Calculated properties

Ta3Ru4Al (110) surface [P4/mmm], 4.3 Å film by r2SCAN -> γ_surf 2.40 J m-2